{"compound": "MgInAlSe4", "space_group": "I-4", "method": "GW (G₀W₀@r²SCAN)", "computed largest spacing between adjacent energy levels near the Fermi level [eV]": 3.201, "computed HOMO-LUMO gap [eV]": 3.201}
{"compound": "CrCsTe2", "space_group": "R3m, no. 160", "method": "HSEsol", "computed largest spacing between adjacent energy levels near the Fermi level [eV]": 0.783, "computed HOMO-LUMO gap [eV]": 0.783, "largest atomic spin magnetic moment [Bohr magnetons]": 3.432}